Ba4Ir3TaO12 (R-3m)
functional: r²SCAN
highest polar LO phonon frequency: 735 cm^-1

MoP (No. 109)
functional: r²SCAN
ħω_p,a: 4.5 eV
plasma energy along the c axis: 4.8 eV

MgBe2Se3 (Cc)
functional: r²SCAN
theoretical band gap: 3.18 eV

ScP2S6 (No. 146), evaluated at temperature T = 600 K
functional: r2SCAN+rVV10
remark: metallic, and in good metals electrons carry most of the heat; the lattice part leaves out scattering by electrons, so may be too high
lattice thermal conductivity: 1.5 W m⁻¹ K⁻¹
isotopically pure lattice thermal conductivity: 1.5 W m⁻¹ K⁻¹
phonon thermal conductivity κph in grains of size 100 nm: 1.3 W m⁻¹ K⁻¹
lattice component of thermal diffusivity: 0.87 mm²/s
isochoric heat capacity per unit volume: 1.75 MJ/(m³ K)
heat-capacity-weighted mean anharmonic linewidth relative to frequency (%): 4.2